r²SCAN+rVV10 gives C16H16Br2O4S2 in C2/c an absolute value of eQV_zz/h at the bromine nucleus of 598 MHz and a highest NQR transition frequency for Br of 299 MHz.
r2SCAN gives CuAu3Al intermetallic in C2/m an absolute value of eQV_zz/h at the aluminum nucleus of 7.53 MHz and a highest NQR transition frequency for Al of 2.22 MHz.